Calculations on an F atom (in F4S, which has no bond to the surface; bonded to S; one of 2 alike) of reacted SF6 (split into F4S (with no bond to the surface) and 2 × F (on Ti)) on TiN(111), with a full layer of O in the places of the next N, and H on one O in three (coverage 1.08 per nm²) with r²SCAN+rVV10 (remark: an idealized termination; other products may be lower) yield a bond length F-S of 1.56 Å and a height above the adsorbate-free surface's top heavy atom of 4.0 Å.